First-principles data

Crystal  Symmetry  Case  measured  Method  Remark  Result
GeO  Imm2, no. 44  at p = 2 GPa  -  rVV10  -  lowest q = 0 optical phonon frequency ν$_{opt}$ (minus sign if imaginary) 120.2 cm-1
NiAs-type PtSn  P6$_{3}$/mmc, no. 194  +1.5% (0001) biaxial strain, out-of-plane dimension fixed  -  DFT-PBEsol  -  lowest q = 0 optical phonon frequency ν$_{opt}$ (minus sign if imaginary) 67.20 cm-1
Co2N  Pnnm  +2.4% biaxial strain in the (001) plane  -  DFT-PBEsol  -  lowest q = 0 optical phonon frequency ν$_{opt}$ (minus sign if imaginary) 95.17 cm-1
Hf$_{3}$ZrGe$_{4}$Sb$_{4}$  I4mm, no. 107  -  -  PET-OMat-S (machine-learned potential)  -  lowest q = 0 optical phonon frequency ν$_{opt}$ (minus sign if imaginary) 74.97 cm-1
Ga$_{4}$NP$_{2}$As  Cm, no. 8  +2.4% (001) biaxial strain, out-of-plane dimension fixed  -  SevenNet-0 (machine-learned potential)  -  lowest q = 0 optical phonon frequency ν$_{opt}$ (minus sign if imaginary) 56.92 cm-1
In$_{2}$AlGaTe$_{4}$  P1, no. 1  -  -  PET-OMat-S (machine-learned potential)  -  lowest q = 0 optical phonon frequency ν$_{opt}$ (minus sign if imaginary) 14.19 cm-1
AgFeSe$_{2}$  I-42d, no. 122  at the lattice parameters of AgFeS$_{2}$  -  DFT-HSE06  -  lowest q = 0 optical phonon frequency ν$_{opt}$ (minus sign if imaginary) -37.59 cm-1
CaB$_{2}$ZrS$_{3}$O$_{3}$  P1, no. 1  -  -  DFT-r2SCAN  -  lowest q = 0 optical phonon frequency ν$_{opt}$ (minus sign if imaginary) 99.89 cm-1; mean clamped-ion dielectric constant 4.887; isotropically averaged refractive index n(λ → ∞) 2.211
InAl3SbAs3  Pm  on the lattice of InGa3SbAs3  -  DFT-r2SCAN  -  lowest q = 0 optical phonon frequency ν$_{opt}$ (minus sign if imaginary) 50.76 cm-1
Y$_{2}$LuAlO  P4/mmm, no. 123  -  -  DFT-HSE06  -  lowest q = 0 optical phonon frequency ν$_{opt}$ (minus sign if imaginary) 119.2 cm-1
CdFe2SiP  I4mm  -  -  DFT-HSE06  -  lowest q = 0 optical phonon frequency ν$_{opt}$ (minus sign if imaginary) 117.8 cm-1
BeCd3S4  I-42m  -  -  PET-OMAD-S (machine-learned potential)  -  lowest q = 0 optical phonon frequency ν$_{opt}$ (minus sign if imaginary) 64.36 cm-1; directionally averaged lattice thermal conductivity κ$_{L}$ at 300 K 7.650 W/m-K; phonon thermal conductivity κ$_{ph}$ in the plane normal to c at 300 K 7.940 W/m-K; lattice thermal conductivity κ$_{L}$ along c at 300 K 7.069 W/m-K; direction-averaged lattice contribution to the thermal conductivity at 300 K with every element isotopically pure 7.888 W/m-K
Ti$_{8}$Fe$_{2}$ZnCd  I4/mmm, no. 139  -0.75% [001] uniaxial strain  -  PET-OMat-S (machine-learned potential)  -  lowest q = 0 optical phonon frequency ν$_{opt}$ (minus sign if imaginary) 102.4 cm-1
ordered Ge$_{0.2}$Si$_{0.8}$  R-3m, no. 166  -  Ge0.2Si0.8 (alloy, Fd-3m): thermal conductivity 9 W/(m K) (298 K, bulk alloy, approximate)  DFT-PBEsol  -  lowest q = 0 optical phonon frequency ν$_{opt}$ (minus sign if imaginary) 61.36 cm-1; directionally averaged lattice thermal conductivity κ$_{L}$ at 300 K 57.91 W/m-K; phonon thermal conductivity κ$_{ph}$ in the plane normal to c at 300 K 67.11 W/m-K; lattice thermal conductivity κ$_{L}$ along c at 300 K 39.50 W/m-K; direction-averaged lattice contribution to the thermal conductivity at 300 K with every element isotopically pure 64.67 W/m-K
NaAlSi  P-6m2, no. 187  -  -  PET-MAD-S 1.6 (machine-learned potential)  -  lowest q = 0 optical phonon frequency ν$_{opt}$ (minus sign if imaginary) 136.2 cm-1
Cu$_{2}$CdSiSeTe$_{3}$  Cm, no. 8  -3% [100] uniaxial strain, lateral dimensions fixed  -  DFT-r2SCAN  -  lowest q = 0 optical phonon frequency ν$_{opt}$ (minus sign if imaginary) 42.08 cm-1
TiTa$_{2}$Mo  F-43m, no. 216  -  -  DFT-PBEsol  -  lowest q = 0 optical phonon frequency ν$_{opt}$ (minus sign if imaginary) 135.8 cm-1; λ 1.139; mean free path l$_{e}$ of conduction electrons at 300 K 2.283 nm
chalcopyrite CuGaSe$_{2}$  -  +1.6% [100] uniaxial strain  -  DFT-PBEsol  -  lowest q = 0 optical phonon frequency ν$_{opt}$ (minus sign if imaginary) 62.89 cm-1
MgTiRhAl  F-43m  -  -  DFT-PBEsol  -  lowest q = 0 optical phonon frequency ν$_{opt}$ (minus sign if imaginary) 180.5 cm-1; mean clamped-ion dielectric constant 23.63; isotropically averaged refractive index n(λ → ∞) 4.861; extraordinary minus ordinary refractive index 0.000
CaAgGaSe2S  P1  -  -  PET-OMat-S (machine-learned potential)  -  lowest q = 0 optical phonon frequency ν$_{opt}$ (minus sign if imaginary) 31.48 cm-1
K$_{3}$SbTe$_{4}$  I-43m, no. 217  -  -  PET-OMat-S (machine-learned potential)  -  lowest q = 0 optical phonon frequency ν$_{opt}$ (minus sign if imaginary) 33.41 cm-1
Mo$_{2}$O$_{3}$  R-3c, no. 167  +1.5% [11-20] uniaxial strain  -  DFT-PBEsol  -  lowest q = 0 optical phonon frequency ν$_{opt}$ (minus sign if imaginary) 241.8 cm-1
LaAlSi  P-6m2  on the lattice of LaAlGe  -  MACE-MPA-0 (machine-learned potential)  -  lowest q = 0 optical phonon frequency ν$_{opt}$ (minus sign if imaginary) 107.0 cm-1
LaAuAs  P3m1  -  -  SevenNet-0 (machine-learned potential)  doubtful  lowest q = 0 optical phonon frequency ν$_{opt}$ (minus sign if imaginary) 36.56 cm-1